We ran DFT-r2SCAN on hexagonal titanium gallium carbide (Ti4GaC2) [P6_3/mmc, No. 194] and found that its surface energy for the energetically favored orientation and termination is 2.06 J/m2 and its work function ϕ of the energetically favoured termination of the easiest-to-form crystal face is 4.74 eV.
When rhombohedral Hf4CN3 [R-3m, No. 166] is calculated with DFT-r2SCAN, the surface energy for the energetically favored orientation and termination is 1.74 J/m2 and the work function ϕ of the energetically favoured termination of the easiest-to-form crystal face is 2.33 eV.
When Y5BSe4 [I4/m] is calculated with r2SCAN+rVV10, the surface energy for the energetically favored orientation and termination is 0.80 J/m2 and the work function ϕ of the energetically favoured termination of the easiest-to-form crystal face is 2.75 eV.
When orthorhombic scandium nickel germanide (Sc2Ni2Ge3) [Cmcm, No. 63] is calculated with DFT-r2SCAN, the surface energy for the energetically favored orientation and termination is 0.74 J/m2 and the work function ϕ of the energetically favoured termination of the easiest-to-form crystal face is 4.29 eV.